Within RPBE on rescaled r2SCAN geometries, a suspended 0.44 nm diameter [0001]-oriented nanowire of Al3Pt2 [P-3m1] (5 atoms per unit cell, composition Al3Pt2, T = 300 K, transport along the wire axis) (remark: not checked against measurements; very sensitive to the Fermi level) is found to have a Sharvin conductance of 1.11 G₀, a ballistic conductance per unit cross-sectional area of 0.544 ×10¹⁵ S/m², an area-normalized ballistic conductance relative to bulk of 1.68 and an electrical conductivity normalized to the bulk value for the same constant relaxation time of 1.87.
A suspended 0.92 nm diameter [110]-oriented nanowire of Pt2Si [I4/mmm] (24 atoms per unit cell, composition Pt16Si8, T = 300 K, transport along the wire axis) was studied in r²SCAN (remark: not checked against measurements), where its ballistic quantum conductance at ΔE_F = -0.2 eV equals 3.83 G₀, its ballistic quantum conductance at ΔE_F = -0.1 eV equals 2.31 G₀, its ballistic quantum conductance at ΔE_F = +0.1 eV equals 3.31 G₀ and its ballistic quantum conductance at ΔE_F = +0.2 eV equals 4.04 G₀.
Within PBEsol on rescaled r2SCAN geometries, a free-standing 0.42 nm diameter [110] nanowire of Mo [Im-3m] (4 atoms per repeat, 300 K, current along the wire) (remark: not checked against measurements) is found to have a ballistic quantum conductance at ΔE_F = -0.2 eV of 4.00 G₀, a ballistic quantum conductance at ΔE_F = -0.1 eV of 4.00 G₀, a ballistic quantum conductance at ΔE_F = +0.1 eV of 4.47 G₀ and a ballistic quantum conductance at ΔE_F = +0.2 eV of 4.40 G₀.
Within GGA-PBEsol, a free-standing 1.19 nm diameter [10-10] nanowire of Co [P63/mmc] (46 atoms per repeat, 300 K, current along the wire) (remark: not checked against measurements; a lower magnetic state may have been missed) is found to have a Sharvin conductance of 11.1 G₀, a ballistic conductance per unit cross-sectional area of 0.772 ×10¹⁵ S/m², an area-normalized ballistic conductance relative to bulk of 0.710, an electrical conductivity normalized to the bulk value for the same constant relaxation time of 0.628 and a percentage of ballistic conductance carried by majority-spin electrons of 53 %.
Within PBEsol + non-self-consistent spin-orbit coupling on rescaled r2SCAN geometries, a suspended 0.43 nm diameter [111]-oriented nanowire of TaC [Fm-3m] (10 atoms per unit cell, composition Ta5C5, T = 300 K, transport along the wire axis) (remark: not checked against measurements; partly reconstructed from the ideal cut; very sensitive to the Fermi level; run without spin, though it may be magnetic) is found to have a Sharvin conductance of 1.09 G₀, a ballistic conductance per unit cross-sectional area of 0.591 ×10¹⁵ S/m², an area-normalized ballistic conductance relative to bulk of 0.517 and an electrical conductivity normalized to the bulk value for the same constant relaxation time of 0.340.
Within RPBE on rescaled r2SCAN geometries, a suspended 2.04 nm diameter [100]-oriented nanowire of WSi2 [I4/mmm] (78 atoms per unit cell, composition W26Si52, T = 300 K, transport along the wire axis) (remark: not checked against measurements; functionals differ widely on its moments; its moments gain little, and may vanish with more k-points) is found to have a ballistic quantum conductance at ΔE_F = -0.2 eV of 16.4 G₀, a ballistic quantum conductance at ΔE_F = -0.1 eV of 15.4 G₀, a ballistic quantum conductance at ΔE_F = +0.1 eV of 12.7 G₀ and a ballistic quantum conductance at ΔE_F = +0.2 eV of 11.1 G₀.
Within r²SCAN, a free-standing 0.56 nm diameter [110] nanowire of Al3Hf [I4/mmm] (D022 structure, 8 atoms per repeat, as Al6Hf2, 300 K, current along the wire) (remark: not checked against measurements; partly reconstructed from the ideal cut; magnetic here, unlike the bulk, perhaps spuriously; functionals differ widely on its moments) is found to have a ballistic quantum conductance at ΔE_F = -0.2 eV of 2.80 G₀, a ballistic quantum conductance at ΔE_F = -0.1 eV of 2.07 G₀, a ballistic quantum conductance at ΔE_F = +0.1 eV of 2.35 G₀ and a ballistic quantum conductance at ΔE_F = +0.2 eV of 2.42 G₀.
Within PBEsol on rescaled r2SCAN geometries, a suspended 2.53 nm diameter [100]-oriented nanowire of ScAl3 [Pm-3m] (120 atoms per unit cell, composition Al90Sc30, T = 300 K, transport along the wire axis) (remark: not checked against measurements) is found to have a Sharvin conductance of 23.3 G₀, a ballistic conductance per unit cross-sectional area of 0.362 ×10¹⁵ S/m², an area-normalized ballistic conductance relative to bulk of 0.620 and an electrical conductivity normalized to the bulk value for the same constant relaxation time of 0.356.